Computed values

NaZn2(BO3)Cl2 (R32); HSE06; theoretical lowest direct bandgap: 5.73 eV
Rb9Ni8O17 (P1, no. 1); r2SCAN+U; theoretical lowest direct bandgap: 0.82 eV
FeCrO2(OH)2 (Fdd2); r²SCAN; theoretical lowest direct bandgap: 1.45 eV
(H3O)KSO4 (Cc); r2SCAN+rVV10; theoretical lowest direct bandgap: 5.90 eV
Cs3BiF6 (Pm-3n, no. 223); r²SCAN; theoretical lowest direct bandgap: 4.60 eV
Cr(OH)Cl2·H2O (Cm, no. 8); r2SCAN+U+rVV10; theoretical lowest direct bandgap: 2.45 eV
RbAu2Br7 (C2, no. 5); HSE06; theoretical lowest direct bandgap: 1.70 eV
CuVCl3 (P63/m, no. 176); r2SCAN+rVV10; theoretical lowest direct bandgap: 2.38 eV
barium cyanamide (BaCN2) (I4/mcm, no. 140); r²SCAN; theoretical lowest direct bandgap: 3.23 eV
copper(II) oxide (CuO) (I4/mmm, no. 139); r²SCAN; theoretical lowest direct bandgap: 0.95 eV
NaMnO2 (C2/c); r²SCAN; theoretical lowest direct bandgap: 1.25 eV
Cs2TlInTe4 (I-42m, no. 121); HSE06; theoretical lowest direct bandgap: 1.84 eV
Cs3K(O2)2 (Pm, no. 6); HSE06; theoretical lowest direct bandgap: 3.13 eV
HgGaBS4 (I-4, no. 82); HSE06; theoretical lowest direct bandgap: 2.76 eV
barite-type calcium sulphate (Pnma, no. 62); r²SCAN; theoretical lowest direct bandgap: 6.99 eV
YZn3N3 (R3m, no. 160); HSE06; theoretical lowest direct bandgap: 1.80 eV; density: 6.29 g/cm^3; E_hull (compound itself excluded from the hull): 10 meV per atom